* GeO2 (space group Pbca, #61): DFT (r2SCAN) formation energy -1.7 eV per atom; vs experiment: GeO2 (phase not stated): formation enthalpy -538 kJ/mol (298 K)